We ran HSE06 on Ni2 Si2 Zr1 (I4/mmm, no. 139) (+1% (001) biaxial strain) and found that its electronic DOS in a window of about ±0.2 eV centered on the Fermi energy is 0.347 states/eV per atom, its elastic strain energy is 1.654 meV/atom and its half-trace of the in-plane stress tensor (compression negative) is 2.062 GPa.
We ran r²SCAN on In5 Sn2 (C2/m, no. 12) (+1.5% axial strain in the [100] direction) and found that its cell volume per atom is 26.8 Å³ per atom.
We ran PBEsol+D3(BJ) on pseudocubic cadmium indium selenide and found that its formation energy from the elements is -0.48 eV per atom.
We ran r2SCAN+D3(BJ)-ATM on C8H6Te2 (P21/c, no. 14) and found that its formation energy from the elements is 0.17 eV per atom.
When Ge1 S2 Sc2 Te2 (Pmm2, no. 25) is calculated with PET-OMat-S (machine-learned potential), the cell volume per atom is 25.7 Å³ per atom.
We ran optB86b-vdW on austenitic FeNi2Ga (magnetic configuration: parallel) and found that its electronic DOS in a window of about ±0.4 eV centered on the Fermi energy is 1.007 states/eV per atom, its spin polarisation near the Fermi level is -51.89 % and its max. atomic spin moment m_s is 2.732 μ_B.
When Fe6 Ge1 Sn1 (P4/mmm, no. 123) is calculated with MACE-MPA-0 (machine-learned potential), the formation energy from the elements is 0.02 eV per atom.
We ran SCAN on AgYS2 (R3m) and found that its threshold energy for strong absorption (10 per micrometer) is 2.884 eV, its R(589 nm) is 22.92 %, its index of refraction at 589 nm is 2.837, its k (589 nm) is 0.000, its index of refraction at 193 nm is 2.465 and its k (193 nm) is 1.882.
When Se8 Ti3 Zr1 (R-3m, no. 166) is calculated with HSE06+D3(BJ), the electronic DOS in a window of about ±0.4 eV centered on the Fermi energy is 0.108 states/eV per atom, the VRH shear modulus G is 22.34 GPa, the modulus of elasticity (Hill average) is 57.40 GPa, the single-crystal elastic constant C11 is 124.7 GPa, the single-crystal elastic constant C12 is 26.36 GPa and the single-crystal elastic constant C13 is 14.96 GPa.
We ran r2SCAN+D3(BJ) on IrTeBr (C2/m) (remark: doubtful) and found that its a is 13.33 angstrom.
When Cd3Zn2Te4Se (Cm) (at 6 GPa) is calculated with SG4, the hole effective mass (harmonic mean over directions) is 0.180 m0.
When Co3 Ti2 Y1 (P4/mmm, no. 123) (in the YHf2Co3 lattice) is calculated with PBEsol, the mean NN distance is 2.657 angstrom and the mean distance between the titanium site and the 8 closest atoms is 2.618 angstrom.